At the r2SCAN+U level, Ba16LaCu7TaTe7O48 (Cmmm) (remark: the magnetic order is undecided) shows a magnetic moment of 0.0 μB per atom.
According to r2SCAN meta-GGA, Ce2AsO2 (P-3m1) has a ρ of 6.79 g/cm^3, an E_compound − E_competing phases of -6 meV/atom, an energy of cohesion of 6.27 eV atom⁻¹ and a D(EF) of 1.08 per eV per atom.